Simulation summary

rutile TiO2 with 1 S for O in 16 formula units, stress-free, space group Fmm2, the ideal rutile cell's axes a ≤ b by PBEsol on r2SCAN+rVV10 geometries (remark: not checked against measurements; the rutile cell can't hold a distortion that may lower it) => mean Ti Born charge Z* parallel to a 5.89 e, site-averaged b-axis Born effective charge of titanium 5.89 e, Born effective charge along c averaged over all Ti ions 7.47 e, mean O Born charge Z* parallel to a -2.98 e, site-averaged b-axis Born effective charge of oxygen -2.98 e, Born effective charge along c averaged over all O ions -3.77 e
perovskite cell of 8 CaTiO3 units with co-substitution of 2 Ca by Ba and 2 Ti by Zr, single SQS, fully relaxed, space group Cc, pseudocubic a ≤ b ≤ c by PBEsol on r2SCAN+rVV10 geometries (remark: not checked against measurements) => mean Ti Born charge Z* parallel to a 6.21 e, site-averaged b-axis Born effective charge of titanium 6.21 e, Born effective charge along c averaged over all Ti ions 5.41 e, mean Zr Born charge Z* parallel to a 6.34 e, site-averaged b-axis Born effective charge of zirconium 6.34 e, Born effective charge along c averaged over all Zr ions 5.88 e
anatase TiO2 with 1 B for Ti and 1 F for O in 16 formula units, lowest arrangement found, stress-free, space group P1, the ideal anatase cell's axes a ≤ b by PBEsol on r2SCAN+rVV10 geometries (remark: not checked against measurements) => mean Ti Born charge Z* parallel to a 6.29 e, site-averaged b-axis Born effective charge of titanium 6.16 e, Born effective charge along c averaged over all Ti ions 5.65 e, mean B Born charge Z* parallel to a 2.99 e, site-averaged b-axis Born effective charge of boron 2.34 e, Born effective charge along c averaged over all B ions 3.00 e